First-principles data

| formula | theory | remark | adsorption energy (negative values indicate binding) [eV] | formation energy ΔEf with respect to solid aluminum and gaseous CH4, HF and H2 [eV] |
|---|---|---|---|---|
| Al(CH3CH(CH2)CH3)F2 adsorbed on Al/Co-terminated CoAl(110) | RPBE//rev-vdW-DF2 | the same calculation in rev-vdW-DF2 missed its lab check | -0.73 | -0.13 |